First-principles data

adsorbed SiH3N(CH3)2 on NiSi(111) (mixed Ni/Si termination, PF3 precoverage 2.6 nm⁻²) (in-plane cell area 1.16 nm²) was studied in optB88-vdW//rev-vdW-DF2 (remark: the same calculation in rev-vdW-DF2 missed its lab check on clean surfaces; the layer rearranges into a higher form than its reference, and a lower one may exist; an adsorbed state may be short-lived), where its energy of adsorption (negative = exothermic) equals -1.19 eV.
Ti(N(CH3)2)2Cl2 adsorbed on Si-terminated C54-TiSi2(111) precovered with 13.9 H per nm² (in-plane cell area 1.36 nm²) was studied in optB88-vdW//rev-vdW-DF2 (remark: the same calculation in rev-vdW-DF2 missed its lab check on clean surfaces; the surface itself rearranges; may include a further rebuilding of the surface), where its energy of adsorption (negative = exothermic) equals -0.87 eV.